Computed values

amorphous SiO2 surface with an OH density of 4.1 nm⁻², Hf(NO3)4 adsorbed on a full inhibitor layer of (dimethylamino)trimethylsilane (bound by SiMe3(NMe2) + H* → SiC3H9* + C2H7N; 2.8 per nm²), less one molecule per cell,, in-plane cell area 1.45 nm² | HSE06-D3(BJ)//r²SCAN+rVV10 (remark: not checked against measurements; one patch of a glass that a learned potential made; the slab has a lower form) | molecular adsorption energy (negative if bound) -0.82 eV
W (110), bare, Mo(CO)6 adsorbed on a full inhibitor layer of benzaldehyde (bound by benzaldehyde → C7H5O* + ½ H2; 2.0 per nm²), less one molecule per cell,, in-plane cell area 1.48 nm² | r²SCAN+rVV10 (remark: not checked against measurements; the adsorbed molecule has taken so much charge that it has all but reacted) | molecular adsorption energy (negative if bound) -5.40 eV
a-Si3N4 with an areal density of 4.3 per nm² for NH2 and 4.3 per nm² for NH, MoCl5 adsorbed on a full inhibitor layer of 1,2-ethanedithiol (bound by ethanedithiol + NH2* → C2H5S2* + NH3; 3.4 per nm²), less one molecule per cell,, in-plane cell area 1.16 nm² | optB88-vdW//r²SCAN+rVV10 (remark: not checked against measurements; one patch of a glass that a learned potential made; the reference layer relaxed to a lower form; the slab has a lower form) | molecular adsorption energy (negative if bound) -1.42 eV
Ru (0001), bare, tricarbonyl(trimethylenemethane)ruthenium adsorbed on a full inhibitor layer of 2,2,6,6-tetramethyl-3,5-heptanedione (enol) (bound by Hthd → C11H19O2* + ½ H2; 1.9 per nm²), in-plane cell area 1.57 nm² | rev-vdW-DF2//r²SCAN+rVV10 (remark: not checked against measurements; the adsorbed precursor has a lower state, perhaps behind a barrier) | molecular adsorption energy (negative if bound) -0.46 eV